{"compound": "ordered SrBa₀.₅Ca₀.₅MgPAs", "space_group": "Cm, monoclinic", "method": "DFT (LDA)", "average electron effective mass [mₑ]": 0.34}
{"compound": "ordered CuIn₀.₅Ga₀.₅TeSe", "space_group": "Fmm2, orthorhombic", "method": "DFT-HSE06", "remark": "doubtful", "average electron effective mass [mₑ]": 0.08}
{"compound": "Cd7S3SeTe3", "space_group": "R3m", "method": "DFT-r2SCAN", "average electron effective mass [mₑ]": 0.10}
{"compound": "GaBiSe", "space_group": "P21/m", "method": "HSE06+D3(BJ)", "average electron effective mass [mₑ]": 0.55}
{"compound": "Ga₇P₂As₃Sb₂", "space_group": "R3m, rhombohedral", "method": "TASK", "average electron effective mass [mₑ]": 0.11}
{"compound": "Ba5Se4Te", "space_group": "I4/m", "method": "r²SCAN+rVV10", "remark": "doubtful", "average electron effective mass [mₑ]": 0.41}
{"compound": "Ca2WS5", "space_group": "C2", "method": "DFT-r2SCAN", "remark": "doubtful: two programs disagree under PBEsol", "average electron effective mass [mₑ]": 1.77}
{"compound": "ordered Sc₀.₆In₀.₄N", "space_group": "I4/mmm, tetragonal", "method": "DFT-PBEsol", "average electron effective mass [mₑ]": 0.28}
{"compound": "Cs₂TaOCl₅", "space_group": "I4mm, tetragonal", "method": "TM", "average electron effective mass [mₑ]": 1.56}
{"compound": "ScTaO₄", "space_group": "I4̄m2, tetragonal", "method": "SCAN", "remark": "doubtful", "average electron effective mass [mₑ]": 0.51}
{"compound": "Y4Te3Se2S2", "space_group": "C2", "method": "TM", "average electron effective mass [mₑ]": 0.46}
{"compound": "Ca₃PBr₃", "space_group": "Pm3̄m, cubic", "method": "DFT (LDA)", "average electron effective mass [mₑ]": 0.34}
{"compound": "BeMg₄S₄Te", "space_group": "R3m, rhombohedral", "method": "DFT-r2SCAN", "average electron effective mass [mₑ]": 0.28}
{"compound": "BaPb₂I₆", "space_group": "R3̄m, rhombohedral", "method": "r²SCAN+rVV10", "average electron effective mass [mₑ]": 0.40}
{"compound": "SrSn₄Se₅", "space_group": "Immm, orthorhombic", "method": "HISS", "average electron effective mass [mₑ]": 0.16}
{"compound": "In₆Te₃Se₂S", "space_group": "P1, triclinic", "method": "optB86b-vdW", "average electron effective mass [mₑ]": 0.18}